## In4Ga4PSb7 in Pm, neutral P-on-Sb antisite (site 4 of 7), 32-atom cell
HSEsol results
calculated widest gap near the Fermi level: 0.218 eV
calculated gap between filled and empty levels: 0.218 eV

## chalcopyrite cadmium tin arsenide, Cd-site Mg, 1 in every 8 substituted
r²SCAN0 results
calculated widest gap near the Fermi level: 1.246 eV
calculated gap between filled and empty levels: 1.246 eV
observed: undoped CdSnAs2 (I-42d): band gap 0.27 eV (300 K, reflectance spectra)

## wurtz-stannite Ag2ZnSiS4, Si-site Ge, 1 in every 4 substituted
HSE results
calculated widest gap near the Fermi level: 2.348 eV
calculated gap between filled and empty levels: 2.348 eV
observed: undoped Ag2ZnSiS4 (monoclinic, Pc): band gap 3.28 eV (direct)

## SnGe6Se3Te4 in Cm, neutral Ge vacancy (site 4 of 6), 42 atoms/cell
HSE results
calculated widest gap near the Fermi level: 0.592 eV
calculated gap between filled and empty levels: 0.000 eV